Simulation summary

crystal, space group, case, method, result
dinickel silicide, "Pnma, No. 62", "substitutional iron on the nickel site, the lowest of the inequivalent sites", optB86b-vdW on r²SCAN geometries, local magnetic moment on Fe 1.21 μB
MoC, P-6m2, "Fe migration by the vacancy mechanism, on Mo's site, paired with a vacancy of Mo", RPBE on r²SCAN geometries, Fe magnetic moment at the saddle point 1.06 μB
hafnium, "P6₃/mmc, No. 194", substitutional iron dopant, r²SCAN, local magnetic moment on Fe 3.14 μB; V_rel -9.0 Å3; shortest iron-hafnium distance 3.07 Å